Computed values

Crystal  Case  Theory  Remark  Result
CH3C(CH2)OH adsorbed on Co/Si-terminated CoSi2(110)  -  RPBE//rev-vdW-DF2  the same calculation in rev-vdW-DF2 missed its lab check  ΔE_ads (negative for stable adsorption) -0.32 eV; formation energy relative to CH₄(g), H₂O(g) and H₂(g) 3.40 eV
BCl₃ adsorbed on the clean Ti(0001) surface  associative (non-dissociative) adsorption at 0.84 nm⁻²  r²SCAN+rVV10  this method missed its lab check; the slab's magnetism is unchecked; the slab's magnetism is probably much exaggerated; at best metastable, as a reacted form is lower in r2SCAN+rVV10  binding energy to the surface (negative if bound) -2.78 eV
SiF₃CH₃* on Si-terminated t-WSi₂(112)  -  rev-vdW-DF2  this method missed its lab check  ΔE_ads (negative for stable adsorption) -0.30 eV; E_f (vs. CH₄(g), SiH₄(g), HF(g), H₂(g)) -4.16 eV
MoO₂I₂ on the (321) surface of molybdenum precovered with 5.4 aluminum atoms per nm²  1.11 nm² surface supercell  r²SCAN+rVV10//rev-vdW-DF2  the same calculation in rev-vdW-DF2 missed its lab check on clean surfaces; it may split as it lands  ΔE_ads (negative for stable adsorption) -6.26 eV; change in adsorbate binding energy from the clean surface (positive = weakened, negative = strengthened) 1.55 eV
C₂H₄/Ti₅Si₃(0001) with mixed Si/Ti termination  -  optB88-vdW//rev-vdW-DF2  the same calculation in rev-vdW-DF2 missed its lab check; the program warned about an electronic state  ΔE_ads (negative for stable adsorption) -1.86 eV; formation energy referenced to gas-phase CH₄ and H₂ 0.45 eV
BF₃ on bare, buckled-dimer Si₀.₅Ge₀.₅(100) with p(2×2) periodicity  associative (non-dissociative) adsorption at 0.82 nm⁻²  r²SCAN+rVV10  this method missed its lab check; one random arrangement of the alloy; at best metastable, as a reacted form is lower in r2SCAN+rVV10  binding energy to the surface (negative if bound) -0.32 eV
Co(CO)₃(NO) adsorbed on the clean Cu(111) surface  associative (non-dissociative) adsorption at 1.14 nm⁻²  r²SCAN+rVV10  this method missed its lab check  binding energy to the surface (negative if bound) -1.11 eV
atomic F adsorbed on α-cristobalite SiO2(101) with 4.9 single silanols per nm²  coverage of 0.61 × 10¹⁴ cm⁻²  HSE06-D3//r²SCAN+rVV10  the same calculation in r2SCAN+rVV10 missed its lab check; at best metastable, as a reacted form is lower in r2SCAN+rVV10; a bond of the surface opens  binding energy to the surface (negative if bound) -0.85 eV; adsorption energy relative to ½ F₂ -0.08 eV
MgCp2 adsorbed on bare Ru(0001)  coverage 0.99 per nm², intact  r²SCAN+rVV10  this method missed its lab check; partly dissociated, with a bond stretched by over 18%  binding energy to the surface (negative if bound) -2.83 eV
HBr adsorbed on bare monoclinic ZrO2(-111)  coverage 0.75 per nm², intact  r²SCAN+rVV10  not checked against measurements; at best metastable, as a reacted form is lower in r2SCAN+rVV10  binding energy to the surface (negative if bound) -0.47 eV
N₂O on 4H-polytype SiC(0001) whose top Si atoms each carry one H  associative (non-dissociative) adsorption at 1.02 nm⁻²  RPBE-D3//r²SCAN+rVV10  not checked against measurements; at best metastable, as a reacted form is lower in r2SCAN+rVV10  binding energy to the surface (negative if bound) -0.14 eV
O₂/TiN(100), clean surface  associative (non-dissociative) adsorption at 0.86 nm⁻²  r²SCAN+rVV10  this method missed its lab check  binding energy to the surface (negative if bound) -3.21 eV
ZnEt2 adsorbed on hydroxylated monoclinic HfO2(-111), with 2.3 terminal OH and 2.3 bridging OH per nm²  associative (non-dissociative) adsorption at 0.76 nm⁻²  RPA+rSE@PBEsol//r²SCAN+rVV10  not checked against measurements  binding energy to the surface (negative if bound) -1.60 eV
H₂S adsorbed on a-Si₂N₂O (1.7 NH₂ nm⁻², 3.4 OH nm⁻², 3.4 NH nm⁻²)  associative (non-dissociative) adsorption at 0.85 nm⁻²  rev-vdW-DF2//r²SCAN+rVV10  not checked against measurements; one small patch, and a learned potential made the glass; the surface is metastable, as it has a lower form  binding energy to the surface (negative if bound) -0.38 eV
benzaldehyde adsorbed on Si(100)-(2×1), with one OH and one H on each dimer, and every OH on the same side of the row  associative (non-dissociative) adsorption at 0.85 nm⁻²  HSE06-D3//r²SCAN+rVV10  not checked against measurements; at best metastable, as a reacted form is lower in r2SCAN+rVV10  binding energy to the surface (negative if bound) -0.92 eV
HF adsorbed on AlN(0001), with NH2 on three in four of the top Al atoms and NH3 on the rest  coverage 1.00 per nm², intact  r²SCAN+rVV10  not checked against measurements; the slab has an unscreened polarization field; at best metastable, as a reacted form is lower in r2SCAN+rVV10  binding energy to the surface (negative if bound) -0.48 eV
bis(N,N'-diisopropylacetamidinato)magnesium adsorbed on hydroxylated α-Al2O3(0001), with 15.3 bridging OH per nm²  coverage 0.73 per nm², intact  RPBE-D3//r²SCAN+rVV10  not checked against measurements  binding energy to the surface (negative if bound) -1.75 eV
CH₂NH/Al₃Sc(111) with mixed Al/Sc termination  -  rev-vdW-DF2  this method missed its lab check  ΔE_ads (negative for stable adsorption) -2.11 eV; formation energy relative to CH₄(g), NH₃(g) and H₂(g) 0.30 eV
AlBr3 adsorbed on Al-terminated Al3Ta(110)  -  r²SCAN+rVV10//rev-vdW-DF2  the same calculation in rev-vdW-DF2 missed its lab check  ΔE_ads (negative for stable adsorption) -2.54 eV; formation energy with Al(s), HBr(g) and H₂(g) as reference states -5.66 eV
Si₂Cl₆ on the bare surface of amorphous InGaZnO₄  associative (non-dissociative) adsorption at 0.86 nm⁻²  rev-vdW-DF2//r²SCAN+rVV10  not checked against measurements; one small patch, and a learned potential made the glass; at best metastable, as a reacted form is lower in r2SCAN+rVV10  binding energy to the surface (negative if bound) -1.58 eV
InCl₃ on hydroxylated bixbyite In₂O₃(111) with 3.4 bridging OH per nm²  associative (non-dissociative) adsorption at 0.56 nm⁻²  RPBE-D3//r²SCAN+rVV10  not checked against measurements; counts from the monomer, though the vapour can be largely dimers  binding energy to the surface (negative if bound) -1.98 eV
octafluorocyclobutane adsorbed on bare β-Ga2O3(010)  coverage 0.73 per nm², intact  r²SCAN+rVV10  not checked against measurements; the surface is metastable, as it has a lower form  binding energy to the surface (negative if bound) -0.67 eV
HNEt2 adsorbed on bare Co(0001)  coverage 1.19 per nm², intact  r²SCAN+rVV10  this method missed its lab check  binding energy to the surface (negative if bound) -1.27 eV
Cr(CO)₆ on clean Ge(100)-p(2×2) with buckled dimers  associative (non-dissociative) adsorption at 0.78 nm⁻²  RPBE-D3//r²SCAN+rVV10  the same calculation in r2SCAN+rVV10 missed its lab check  binding energy to the surface (negative if bound) -0.43 eV
SiH3(NMe2) adsorbed on a free monolayer of MoS2, with one top S in 16 missing  associative (non-dissociative) adsorption at 0.72 nm⁻²  ωB97M-V//r²SCAN+rVV10  not checked against measurements  binding energy to the surface (negative if bound) -0.56 eV
AlHF₂_ads on rhodium (111)  -  r²SCAN+rVV10//rev-vdW-DF2  the same calculation in rev-vdW-DF2 missed its lab check; a bond is so stretched that an adsorbate may be little more than its pieces; the slab's lower magnetic state isn't used  ΔE_ads (negative for stable adsorption) -2.82 eV; formation energy with Al(s), HF(g) and H₂(g) as reference states -4.99 eV
SiMe2Cl2 adsorbed on β-Si3N4(0001) with 6.0 NH2 and 6.0 NH per nm²  associative (non-dissociative) adsorption at 0.67 nm⁻²  r²SCAN+rVV10  not checked against measurements  binding energy to the surface (negative if bound) -0.44 eV
MoF6 adsorbed on bare rutile SnO2(110)  coverage 0.78 per nm², intact  RPBE-D3//r²SCAN+rVV10  not checked against measurements; the gap nearly closes, so it's sensitive to the cell and method; depends on the slab's thickness; at best metastable, as a reacted form is lower in r2SCAN+rVV10  binding energy to the surface (negative if bound) -0.59 eV
CH₃Cl_ads on iridium (111)  -  optB88-vdW//rev-vdW-DF2  the same calculation in rev-vdW-DF2 missed its lab check  ΔE_ads (negative for stable adsorption) -0.59 eV; formation energy relative to CH₄(g), HCl(g) and H₂(g) 0.24 eV
SiH3N(CH3)2 adsorbed on W(110)  -  RPBE//rev-vdW-DF2  the same calculation in rev-vdW-DF2 missed its lab check  ΔE_ads (negative for stable adsorption) -2.05 eV; E_f (vs. CH₄(g), NH₃(g), SiH₄(g), H₂(g)) 0.08 eV
SiH2(NEt2)2 adsorbed on hydroxylated anatase TiO2(001), with 4.7 terminal OH per nm²  associative (non-dissociative) adsorption at 0.39 nm⁻²  r²SCAN+rVV10  not checked against measurements; the real surface's reconstruction is left out; at best metastable, as a reacted form is lower in r2SCAN+rVV10  binding energy to the surface (negative if bound) -0.84 eV
Rh(acac)3 adsorbed on Al/Rh-terminated RhAl(110)  acac: acetylacetonate  RPBE//rev-vdW-DF2  the same calculation in rev-vdW-DF2 missed its lab check  ΔE_ads (negative for stable adsorption) 1.57 eV; formation energy referenced to solid Rh and gas-phase CH₄, H₂O and H₂ 21.23 eV